DFT results

When WPd₂ (Immm, No. 71) (+3% isotropic strain within the (001) plane) is calculated with HSE06, the computed VBM–CBM gap is 0.0 eV. When HfO₂ (P4₂/nmc, No. 137) (-2.4% isotropic strain within the (001) plane) is calculated with r2SCAN, the computed VBM–CBM gap is 5.3 eV. In the lab, unstrained HfO2 (monoclinic, P21/c) shows a band gap of 6.0 eV (approximate). We ran HSE06 on SrGaInS₄ (P4/nbm, No. 125) and found that its computed VBM–CBM gap is 3.4 eV. We ran LDA on Al₂PAs (Pmc2₁, No. 26) (+0.5% [100] uniaxial strain) and found that its computed VBM–CBM gap is 1.6 eV. When MoSTe (R3m, No. 160) (+1% isotropic strain within the (0001) plane) is calculated with B1WC, the computed VBM–CBM gap is 1.1 eV. When Ba₂GeS₄ (Ama2, No. 40) is calculated with PBEsol, the computed VBM–CBM gap is 2.5 eV. When KAg₂AlF₆ (Fm-3m, No. 225) is calculated with TPSS, the computed VBM–CBM gap is 2.6 eV. When Sn₃VS₇Te (P3m1, No. 156) is calculated with PBEsol+DMFT, the computed VBM–CBM gap is 0.0 eV. We ran DD-RSH-CAM on Sc₂InAlN₄ (P2/m, No. 10) (+1.2% [100] uniaxial strain) and found that its computed VBM–CBM gap is 2.8 eV. We ran PBEsol on HfSi₅C₆ (R3, No. 146) (+1.5% isotropic strain within the (0001) plane) and found that its computed VBM–CBM gap is 1.1 eV. We ran evGW0@PBEsol on CaTeO₄ (P2/c, No. 13) (in the CaWO₄ lattice) and found that its computed VBM–CBM gap is 4.8 eV. We ran rev-vdW-DF2 on LaSi3 (Pmmn) and found that its computed VBM–CBM gap is 0.0 eV. When GaAl₃BAs₅ (R3m, No. 160) (-2.25% isotropic strain within the (0001) plane) is calculated with HSE06, the computed VBM–CBM gap is 1.1 eV. We ran Hartree-Fock on Cd₄MgTe₅ (Imm2, No. 44) and found that its computed VBM–CBM gap is 7.6 eV. When Ba₂SrSiCl₂ (Immm, No. 71) is calculated with MN12-SX (remark: doubtful: the gap is so narrow that the bands may be crossed or inverted), the computed VBM–CBM gap is 0.1 eV. We ran PBEsol on HfZnNi (I4mm, No. 107) and found that its computed VBM–CBM gap is 0.0 eV. When Rh3Cu2In (P4/mmm) is calculated with r2SCAN, the computed VBM–CBM gap is 0.0 eV. We ran HSE06 on K2LiSb (F-43m) and found that its computed VBM–CBM gap is 1.7 eV. We ran r2SCAN on HfCoZn (Cmcm) (+1.5% uniaxial strain along [100], other dimensions held) and found that its computed VBM–CBM gap is 0.0 eV. When Cu₂Ga₂S₅ (P-3m1, No. 164) (in the Mn₂Ga₂S₅ lattice) is calculated with HSE06, the computed VBM–CBM gap is 0.0 eV. We ran r2SCAN on antiperovskite Ni₃ZnC and found that its computed VBM–CBM gap is 0.0 eV. We ran evGW@r²SCAN on KTlPbI4 (Cm) and found that its computed VBM–CBM gap is 3.8 eV. When Ga₂TeS (P6₃mc, No. 186) (at p = 3 GPa) is calculated with r²SCAN+D3(BJ), the computed VBM–CBM gap is 0.8 eV. We ran r2SCAN on TlInMo₂O₈ (P-3m1, No. 164) and found that its computed VBM–CBM gap is 4.4 eV.